Simulation summary

| compound | symmetry | case | theory | remark | result |
|---|---|---|---|---|---|
| NbMo3S8 | Cm | sheet, 1 layer | DFT (r2SCAN) | doubtful: it includes the strain energy of another functional's geometry | ΔEf -1.04 eV/atom |
| Mg5PdIn2 | I4/mmm | - | HSE12s | doubtful: it includes the strain energy of another functional's geometry | mixing energy relative to Pd₃In and Mg₃In in the Pm-3m structure -50.43 meV atom⁻¹ |
| orthorhombic Au₄Si (gold silicide) | C222₁, No. 20 | Ge substitutional on Si, 1 in every 6 substituted | vdW-DF-C09 | - | D(E) averaged from about 0.4 eV below to about 0.4 eV above EF 0.153 states/eV per atom |
| Au9Ag2Sn | P4/mmm | neutral Ag vacancy, 24-atom cell, from the pure elements | r²SCAN+SOC | - | E_f 0.67 eV |
| orthorhombic As1 In5 Sb4 | Imm2, No. 44 | - | DFT-PBEsol | - | lowest zone-center optical phonon frequency (negative if imaginary) 34.45 cm⁻¹ |
| kesterite Cu₂ZnSnS₄ | - | Sc substitutional on Cu (site 1 of 2), 1 in every 8 substituted | r²SCAN-L | doubtful: it includes the strain energy of another functional's geometry | ΔE_sub -1.49 eV |
| triclinic TaNb₃O₁₀ (tantalum niobium oxide) | P1, No. 1 | neutral O-site vacancy (site 9 of 10), cell size N_atoms = 28 | hybrid DFT (HSE06) | - | calculated widest gap in the density of states around EF 2.069 eV; calculated electronic gap between occupied and empty levels 1.324 eV |
| orthorhombic WTiMo₂Se₈ (tungsten titanium molybdenum selenide) | Pmm2, No. 25 | neutral Se-site vacancy (next to 2 Mo and 1 Ti), cell size N_atoms = 24 | OFR2 | - | D(E) averaged from about 0.4 eV below to about 0.4 eV above EF 0.248 states/eV per atom |
| GeAs2Te4 | R-3m | Br substituting for Te (6-fold site), 1 in 16 | vdW-DF2 | doubtful: it includes the strain energy of another functional's geometry | ΔE_sub -1.19 eV |
| V2Pt | I4/mmm | - | DFT-PBEsol | - | D(E) averaged from about 0.2 eV below to about 0.2 eV above EF 1.179 states/eV per atom; average Fermi velocity 2.872 10⁵ m/s |
| tetragonal KMg₄Sb₃ (potassium magnesium antimonide) | P4/mmm, No. 123 | Ag substitutional on Mg, 1 in every 16 substituted | PBEsol+U | doubtful | net spin magnetic moment per cell 0.248 μ_B; largest atomic spin magnetic moment 0.033 μ_B |
| ScNb2B6 | P6/mmm | (10-10) surface, 13.9 Å film | DFT (r2SCAN) | - | D(E) averaged from about 0.2 eV below to about 0.2 eV above EF 0.200 states/eV per atom |
| monoclinic As1 Ga7 P6 | Cm, No. 8 | - | DD-r²SCANH | - | calculated widest gap in the density of states around EF 2.202 eV; calculated electronic gap between occupied and empty levels 2.202 eV |
| rhombohedral Cl2 H1 La1 | R3m, No. 160 | two-dimensional structure, 3L | r²SCAN+D3(BJ)-ATM+SOC | - | cleaving energy 0.18 J m-2 |
| ZrTaSi | I4/mmm | - | GAM | - | D(E) averaged from about 0.2 eV below to about 0.2 eV above EF 0.461 states/eV per atom |
| orthorhombic C3 Ge3 Si5 Sn1 | Pmm2, No. 25 | neutral Sn-on-Si antisite defect (site 4 of 5), cell size N_atoms = 48 | DFT-PBEsol | - | D(E) averaged from about 0.4 eV below to about 0.4 eV above EF 0.140 states/eV per atom |
| LiBa3SrB3N6 | R-3m | - | DFT (r2SCAN) | - | mean atomic volume 16.6 Å³ per atom |
| InI₂ (indium iodide) | - | (001) thin film, thickness: approx. 11 Å | hybrid DFT (HSE06) | - | calculated band-gap energy 2.49 eV |
| orthorhombic N2 O1 Ti2 | Cmc2₁, No. 36 | - | PBEsol+DMFT | - | calculated band-gap energy 3.07 eV |
| tetragonal Ru-Pt-Ni-Al compound RuPt₂Ni₂Al₅ | P4mm, No. 99 | neutral Pt-site vacancy (next to 8 Al, 1 Ni, 4 Pt and 1 Ru), 40-site supercell, all Δμ = 0 relative to the elemental phases | hybrid DFT (HSE06) | doubtful: it includes the strain energy of another functional's geometry | E_f 2.24 eV |
| CuMoO4-III | P-1 | Cl substituting for O (next to 1 Cu and 2 Mo), 12.5% Cl | DFT (r2SCAN) | not the ground state | net spin magnetic moment per cell 1 μ_B; largest atomic spin magnetic moment 0.523 μ_B |
| trigonal CsScHgF₆ (cesium scandium mercury fluoride) | P312, No. 149 | neutral Ne interstitial, cell size N_atoms = 27 | DFT (r2SCAN) | - | largest displacement magnitude among host-lattice atoms 0.024 Å |
| Ba2ZnBi2 | Cmc21 | Te substituting for Bi (8-fold site), 1 in 12 | hybrid DFT (HSE06) | doubtful | ΔE_sub -1.27 eV |
| scheelite-type CaMoO₄ | I4₁/a, No. 88 | Ru substitutional on Mo, 1 in every 4 substituted | DFT (r2SCAN) | - | ΔE_sub 5.77 eV |